At the DFT (PBEsol) level, monoclinic HgZnSSe in Cm shows a volume of 23.8 Å³/atom.
According to r2SCAN meta-GGA, hexagonal Hf4GaGeC2 in P-6m2 has a volume of 16.0 Å³/atom.
According to PET-OMat-S (machine-learned potential), hexagonal intermetallic Nb2CuAl3 in P63/mmc has a volume of 15.3 Å³/atom.
According to DFT (PBEsol), trigonal BaPtTeO6 in P312 has a volume of 15.3 Å³/atom.